According to DFT-PBEsol, Sr6AsN (#12) has a DOS within ~0.2 eV of EF of 0.824 states/eV per atom, a G_VRH of 11.29 GPa, a Young's modulus (Voigt–Reuss–Hill average) of 28.41 GPa, a ν_VRH of 0.258, a vL (polycrystal) of 3.213 km s⁻¹ and a polycrystalline shear wave velocity of 1.835 km s⁻¹.
At the SCAN+rVV10 level, Bi4S4Br2ICl (#42) (remark: doubtful: the cell and its end members may not have kept one structure) shows a mixing energy relative to Bi2S2BrI and Bi2S2BrCl in the Pmm2 structure of 5.779 meV/atom.
At the rSCAN level, scheelite strontium tungstate shows a calculated bandgap of 4.83 eV.
According to DFT (LDA), Cu2TlGaSe4 (#121) has an elastic tensor component C44 of 35.17 GPa, a ν_VRH of 0.339, a vL (polycrystal) of 3.932 km s⁻¹, a polycrystalline shear wave velocity of 1.939 km s⁻¹ and a θD from the mean sound velocity of 228.5 K.